DFT results

Crystal; Space group; Theory; Result
V-Rh-Ir compound V3RhIr2; P4/mmm, No. 123; r²SCAN; V/N 14 Å³ per atom
AgAu8Ge2; C2/m; r²SCAN; "silver 4d density of states at the Fermi energy per eV per silver atom 0.045; gold 5d density of states at the Fermi energy per eV per gold atom 0.095; germanium 4s density of states at the Fermi energy per eV per germanium atom 0.070; germanium 4p density of states at the Fermi energy per eV per germanium atom 0.50"
Ca-Mg-Rh compound CaMgRh; Pnma, No. 62; r²SCAN; calculated band gap E_g 0.0 eV
Ti-Nb-Ni-Zn compound Ti2NbNi2Zn2; R-3m, No. 166; r²SCAN; mean imaginary dielectric constant ε₂ due to interband transitions at wavelengths of 800 to 2500 nm 48